With DD-r2SCAN, we obtain for a pair made of a Zn dopant on a Ga site and a Li dopant on a Ga site in hexagonal gallium(III) nitride (net spin 2 μB at charge +1 and 1 μB at charge 0) (remark: such values missed their lab check) a spectral width of the emission at T = 0 K (e⁻ capture, initial q = +1) of 0.52 eV.
Calculations on the reaction H2O(g) → OH* + H* (dissociative adsorption; OH goes to the Ga atom and H to the As atom) at two top atoms that face each other across a trough (bare Ga and bare As) on clean GaAs(110) (1.35 nm² cell) with RPBE//r2SCAN+rVV10 (remark: not checked against measurements) yield an E_ads before reaction (negative = bound) of -0.41 eV and a ΔE_rxn from the separated reactants to the product of 0.29 eV.
With r2SCAN meta-GGA, we obtain for missing O atom with S added, near the boundary of amorphous SiO2 on amorphous InGaZnO4 (0.8 Å into the amorphous InGaZnO4 from interface 1) (remark: one site in one model; one charge is only metastable; the passivant doesn't stay bonded at the defect; includes a wider rearrangement of the stack; an unsure charge correction; its depth differs with its charge; the same calculation in HSE06 missed its lab check) a (+6/+5) charge transition level above the VBM of amorphous InGaZnO4 of 3.04 eV.
Calculations on an Ag dopant on a Hf site in cubic hafnium monocarbide (Fm-3m, No. 225) (rich limits set by the pure elements or spontaneous vacancies, ignoring other compounds) with RPBE on r2SCAN geometries (remark: not checked against measurements) yield a heat of solution of bulk silver at the Hf-rich limit of 6.51 eV and a heat of solution of bulk silver at the C-rich limit of 5.39 eV.
Calculations on a pair made of a vacant N site and a Ca dopant on an Al site in wurtzite aluminium nitride (charge -1, spin 1/2, about C1 symmetry, nucleus: Al with 3 N at 1.88 to 1.92 Å, with the most spin) with r2SCAN on HSE06 geometries yield a ²⁷Al nuclear quadrupole coupling constant (NQCC) of 4.16 MHz and an atomic spin population (Voronoi partitioning) of 0.274 electrons.
With PW6B95-D3(BJ)//ωB97X-D3(BJ), we obtain for the gas-phase ligand-exchange reaction MoO2Cl2 + BBr3 → MoO2BrCl + BBr2Cl (remark: not checked against measurements) a ΔrH(298 K) of -16.7 kJ mol⁻¹.
Calculations on the Se PKA in tungsten(IV) selenide (2H polytype, bonded to 3 W, 150-atom cell at 0 K, at r2SCAN+rVV10's lattice, kicked along [0.7 0.3 -1 0.48], 31° from pointing at a bonded neighbour, on a line that passes 0.9 Å from the Se atom 4.6 Å ahead, one trajectory after a recoil of 67.5 eV) with r2SCAN molecular dynamics yield a recoil atom kinetic energy after 6.21 fs of 59.99 eV, a recoil atom kinetic energy after 8.09 fs of 53.60 eV, a recoil atom kinetic energy after 12.27 fs of 39.00 eV, a recoil atom kinetic energy after 18.28 fs of 34.22 eV, a recoil atom kinetic energy after 28.27 fs of 29.21 eV and a recoil atom kinetic energy after 41.34 fs of 12.03 eV.
Calculations on CH3CHOH adsorbed on Ru(0001) precovered with hexafluoroacetylacetonate at 1.3 per nm² (1.59 nm² cell, hfac: hexafluoroacetylacetonate) with rev-vdW-DF2 (remark: this method missed its lab check on clean surfaces) yield a formation energy relative to CH4(g), H2O(g) and H2(g) of 1.00 eV.
Calculations on the band of the Si-O stretch of OH bonded to Si (mixed with the bend of OH bonded to Si; motion of the slab's own bonds; 5 modes per cell) at the reacting site before the step O-H* + Hf(MeCp)2Me(OMe) → O-Hf(MeCp)2(OMe)* + CH4 on α-cristobalite SiO2(101) with 4.9 single silanols per nm² (1.6 nm² cell) with rev-vdW-DF2 (remark: such values missed their lab check in r2SCAN+rVV10) yield a harmonic band position averaged over modes with intensities as weights of 894 cm^-1.
With r2SCAN meta-GGA, we obtain for Mo interstitial in hydrogenated amorphous silicon carbonitride (a-SiCN:H, 21 at.% H) (charge +1, mean over cells' lowest sites) (remark: this method missed its lab check; the glass is a bond-switching model; the guest binds to a flaw of the glass in some cells) a distance between Mo and the closest atom of 1.86 Å.
Calculations on cyclo[C(O)CHCHCHCHCH]_ads → cyclo[CCHCHCHCHCH]_ads + O_ads at the rhodium (100) surface with RPBE//rev-vdW-DF2 (remark: not checked against measurements) yield a ΔE_rxn (species adsorbed separately) of 0.66 eV.
With r2SCAN meta-GGA, we obtain for Al migration by the interstitial mechanism in NbB2 (P6/mmm) (remark: not checked against measurements; the ideal crystal is unstable in this method) a barrier to migration parallel to the (001) plane of 3.61 eV, an Em (3D), upper bound of 3.73 eV, a dissolution energy of Al at the rate-limiting saddle point (reference: bulk aluminum) of 11.59 eV, a ΔE (true interstitial − most stable form, on a host atom's site) of 3.38 eV and a migration barrier for purely interstitial diffusion, without occupying a host lattice site of 0.27 eV.
With HSE06 hybrid DFT, we obtain for B on Si's site with added H near the interface of pseudomorphic Si0.75Ge0.25 on Si(001) (0.7 Å into the Si0.75Ge0.25 from interface 1) (remark: one site in one model; the passivant doesn't stay bonded at the defect) a net spin moment of the cell at charge -1 of 1 Bohr magnetons and a highest Hirshfeld atomic spin density, on H, q = -1 of 0.16 Bohr magnetons.
With DFT (PBEsol), we obtain for Ar at the Σ3 (110) twist grain boundary in bcc Mo (one solute atom per 0.84 nm²) (remark: the same calculation in r2SCAN missed its lab check) a solute binding energy at the most stable site relative to a substitutional site in bulk Mo, negative if bound of -0.48 eV.
Calculations on a pair made of a Sn dopant on a Hf site and a Ca dopant on a Hf site in m-hafnium dioxide (charge -1, spin 1/2, about C1 symmetry, nucleus: Hf with 7 O at 2.03 to 2.28 Å, 3.84 Å from the atom with the most spin) with HSE06 hybrid DFT (remark: this charge is never the stable one; the isotropic part lacks core polarization) yield a hafnium-177 hyperfine interaction tensor eigenvalue closest to zero of 0.37 MHz, a ¹⁷⁷Hf A-tensor eigenvalue of intermediate magnitude of -4.77 MHz and a ¹⁷⁷Hf principal hyperfine coupling constant (largest in magnitude) of -5.08 MHz.
Calculations on hydroxyl-covered MgO(111) with a starting bridging OH coverage of 13.1 nm⁻², after ligand exchange of 6.6 OH per nm² for F (0.92 nm² cell) with r2SCAN+rVV10 (remark: from a provisional projection) yield an arithmetic mean of the F-Mg ICOHP over added F atoms bonded to 3 Mg of -1.29 eV and a mean F-Mg bond order (ICOBI) for added F bonded to 3 Mg of 0.10.
With collision theory for hard spheres 5 Å across, we obtain for RhCl3 + SiH2Cl2 → Rh(SiHCl2)Cl2 + HCl (silylation, gas phase) (remark: not checked against measurements; no saddle was found, and the real rate may be far lower; one step's saddle wasn't found in DFT) a base-10 logarithm of an upper limit to the limiting high-pressure rate constant k∞ in cm³ molecule⁻¹ s⁻¹ at 100 °C of -9.6, a base-10 logarithm of an upper limit to the limiting high-pressure rate constant k∞ in cm³ molecule⁻¹ s⁻¹ at 200 °C of -9.5, a base-10 logarithm of an upper limit to the limiting high-pressure rate constant k∞ in cm³ molecule⁻¹ s⁻¹ at 300 °C of -9.5 and a base-10 logarithm of an upper limit to the limiting high-pressure rate constant k∞ in cm³ molecule⁻¹ s⁻¹ at 400 °C of -9.4.
Calculations on a pair made of H at an interstitial site and a Li dopant on a Ga site in beta-gallia (on the Ga site with 4 O neighbours at a mean 1.84 Å, net spin 2 μB at charge +1 and 1 μB at charge 0) with r2SCAN meta-GGA yield a mass-weighted lattice relaxation ΔQ between the +1 and 0 charge states of 2.09 amu^½ Å and a peak atomic displacement for the +1/0 charge-state pair of 0.23 Å.
Calculations on a C atom (in C11H21O2; bonded to 4 C; one of 2 alike) of reacted 2,2,6,6-tetramethyl-3,5-heptanedione (enol) (turned into C11H21O2 (with H from the slab, on Si)) on H–Si(100)(2×1) with one Si–H bond per dimer atom (coverage 0.42 per nm²) with PBEsol ΔSCF on r2SCAN+rVV10 geometries (remark: not checked against measurements; other products may be lower) yield a core-level C 1s binding-energy shift (relative to C bonded to 4 C in gaseous Hthd, a mean over 2 such atoms) of -1.34 eV.
With r2SCAN+rVV10, we obtain for a single Au adatom on Cu(110) under 1.5% of biaxial tension a minimum adatom–Cu distance in the ground-state adsorption geometry of 2.51 Å, an adatom height at the lowest-energy site, relative to the outermost atom of the clean surface of 1.31 Å, a q_Bader at the most stable adsorption site of -0.43 e and an abs(μ_spin) on the adatom (Hirshfeld, lowest site) of 0.00 Bohr magnetons.
Calculations on the ligand transfer F* + SiCl3(CH3) → Cl* + SiFCl2(CH3), which hands Cl to a top Sc atom (originally bonded to 5 F) on ScF3(100) at its fivefold site (1.62 nm² cell) with ωB97M-V//r2SCAN+rVV10 (remark: r2SCAN+rVV10 missed its lab check on barriers; a more strongly bound state lies off this path; the barrier may be largely the molecule's release from another site) yield an effective barrier including desorption, defined as the largest rise from any state to a later state of 0.51 eV.
Calculations on Ir on Mg's site in MgZn3Se4 (P-43m) (an ordered alloy, with the pure elements as reservoirs) with r2SCAN with HSE06 band edges (remark: not checked against measurements) yield a formation energy with the Fermi level at midgap of 4.70 eV and a most stable charge state with the Fermi level at midgap of 0.00 e.
With r2SCAN on r2SCAN+rVV10 geometries, we obtain for the reaction Si-O + HCl → Si-Cl + H-O of one molecule with one Si-O bond in amorphous SiO_x (x = 1.5) in a supercell of composition Si44O66 (at one 1.66 Å bond picked for a low transition state, with the attacked Si bonded to 3 O and 1 Si, and the leaving O to 2 Si at an angle of 121° to the bond) (remark: not checked against measurements; the glass is a bond-switching model) an E(pre-reaction complex) − E(empty glass) − E(free molecule) of 0.19 eV.
With r2SCAN ΔSCF on r2SCAN+rVV10 geometries, we obtain for a surface Zn atom (bonded to 3 O, and to 2 O of the adsorbate; level with the adsorbate-free surface's top heavy atom) beside reacted acetylacetone (enol) (split into C5H7O2 (on Zn) and H (on O)) on clean wz-ZnO(10-10) surface (coverage 0.75 per nm²) (remark: other products may be lower) a Zn 2p3/2 binding energy shift relative to the substrate peak of 0.37 eV, a Zn 2p3/2 CLS in the initial-state approximation, relative to the substrate peak of 0.06 eV and a Zn 2p3/2 core-level shift from the substrate line (final-state part only) of 0.31 eV.
With r2SCAN with semicore states, we obtain for the 12 In atoms in amorphous In-Zn-O with In:Zn = 1:5 (defect-free, quenched sample 3) (remark: such values missed their lab check, which had only other elements; a learned potential made the glass) an all-site mean magnitude of C_Q (e²qQ/h) for ¹¹⁵In of 204 MHz, a mean absolute ¹¹⁵In quadrupolar coupling constant C_Q over the 6 sites coordinated by 5 O atoms of 228 MHz and a mean absolute ¹¹⁵In quadrupolar coupling constant C_Q over the 6 sites coordinated by 6 O atoms of 179 MHz.
With r2SCAN meta-GGA, we obtain for N_O near the SiO2/GaN polar-face interfaces (1.2 Å into the amorphous SiO2 from interface 2, the N face, (000-1), of GaN against SiO2, at a site bonded to 2 Si) (remark: one site in one model; includes a wider rearrangement of the stack; not converged with the cell's size; the same calculation in HSE06 missed its lab check) a (+2/+1) charge transition level above the VBM of GaN of 0.01 eV and a (+1/-1) charge transition level above the VBM of GaN of 1.50 eV.
Calculations on a Zn atom (neighbours O at 1.93, 1.95, 2.02, 2.25 and 2.32 Å; nearest metal Ga at 2.99 Å; 5.19 Å from the defect) at an O vacancy holding one H (charge 0; as H on metal; the missing O was bonded to 2 Ga and 2 Zn; nearest metals Ga at 1.8 Å, Ga at 2.1 Å, Zn at 2.5 Å, Zn at 2.9 Å and Zn at 2.9 Å) in amorphous phase of In-Ga-Zn-O with 1:3:6 cation stoichiometry with HSE06 on r2SCAN geometries (remark: not checked against measurements; a learned potential made the glass; the isotropic part lacks core polarization; this form is never the stable one in HSE06) yield an A_iso(⁶⁷Zn) of 14.2 MHz, a ⁶⁷Zn hyperfine tensor eigenvalue closest to zero of 13.6 MHz, an intermediate-magnitude principal component of the zinc-67 hyperfine interaction of 13.7 MHz and a ⁶⁷Zn hyperfine principal value (largest in magnitude) of 15.4 MHz.
With HSE06 on r2SCAN geometries, we obtain for an O atom (bonded to 2 Ga and 1 Zn; to 3 Ga without the defect; 1.82 Å from the defect) at an O vacancy (charge +2; the missing O was bonded to 2 Ga and 1 Zn; nearest metals Zn at 1.8 Å, Ga at 2.1 Å, Ga at 2.6 Å, Zn at 3.0 Å and Ga at 3.3 Å) in amorphous Ga-Zn-O with Ga:Zn = 2:1 (remark: such values missed their lab check; a learned potential made the glass) a ¹⁷O quadrupole coupling C_Q (eQV_zz/h) of 5.62 MHz.
Calculations on Bi_5 adsorbed on pristine β-Si3N4(0001) (lowest heaped or upright form) with r2SCAN+rVV10 (remark: the surface is metastable, as it has a lower form) yield a shortest Bi-Bi distance in the cluster of 3.02 Å, a shortest distance to a surface N atom of 2.22 Å, a net Bader charge of the cluster of 1.98 e, a net Hirshfeld spin moment of the cluster of 0.7 Bohr magnetons and a metal–support adhesion energy of the whole cluster, with the free cluster held in its adsorbed shape (positive if bound) of 11.94 eV.
Calculations on a short-circuited Hf(0001)/ZrO2(001)/Hf(0001) capacitor with a polar Pca2_1 film (8 cation planes thick, hcp Hf strained to fit the film, abrupt single-domain model, polarization counted from cubic fluorite, at the interface that the polarization points away from) with r2SCAN+rVV10 (remark: not checked against measurements) yield a d_int (last cation plane of the film to first plane of the electrode) of 2.89 Å, a first-layer buckling of the electrode of 0.32 Å, an areal charge density σ of the nearer electrode half from Bader analysis of 5.70 e/nm², a Bader atomic charge averaged over the film's outermost O atoms of -1.40 e and a z(outermost O) − z(outermost cations) in the film (z pointing outward) of 1.71 Å.
Calculations on Al(EtCp)Cl2 adsorbed on Al/Ru-terminated RuAl(110) with RPBE//rev-vdW-DF2 (remark: the same calculation in rev-vdW-DF2 missed its lab check on binding energies; an adsorbate's ring lies on the surface, and has nearly left its metal) yield a harmonic ΔG_ads at 200 °C, 10 Pa of 0.32 eV, a harmonic ΔG_ads at 300 °C, 10 Pa of 0.63 eV and a harmonic ΔG_ads at 400 °C, 10 Pa of 0.94 eV.
With r2SCAN+rVV10, we obtain for Sb_4 cluster on the clean InP(110) surface (lowest form found, unreacted with the surface) (remark: this method missed its lab check) an energy gain per atom on clustering of isolated adatoms (positive if clustering is favorable) of 0.80 eV, a binding energy of one atom to the rest of the adsorbed cluster, relative to an isolated adatom (positive if bound) of 1.54 eV, an average binding energy per atom of the supported cluster, free-atom reference (positive = bound) of 2.82 eV and a reaction energy for dissociation into adsorbed fragments of 2 and 2 atoms of 1.84 eV.